InAlPSb (P1)
functional: HSEsol
calculated largest gap near E_F: 0.584 eV
calculated electronic gap between occupied and empty levels: 0.584 eV

(11-20)-oriented Au2SnSb surface (R-3m), 4.1 Å film
functional: DFT (r2SCAN)
work function Φ: 4.30 eV